DFT results

## B2 RuAl [Pm-3m], -1.5% biaxial strain in the (111) plane
TPSS results
electronic DOS in a window of about ±0.2 eV centered on the Fermi energy: 0.758 states/eV per atom
avg. Fermi velocity v<sub>F</sub>: 5.719 10⁵ m/s